DFT results

Compound & Symmetry & System & Functional & Remark & Result \\
\hline
purple plague & Fm$\bar{3}$m & unsupported nanowire of diameter 0.77 nm with its axis along [110], made, 11 atoms per repeat, as Al7Au4, 300 K, current along the wire, by projection on atomic spheres & r2SCAN meta-GGA & - & fraction of the ballistic conductance carried by undercoordinated atoms 96.0 % \\
Si-rich a-SiN:H (13% H) containing one added La atom & - & mean over cells' lowest sites & r2SCAN meta-GGA & not checked against measurements; the glass is a bond-switching model & charge-state transition level (+3/+1) referenced to the VBM 0.22 eV \\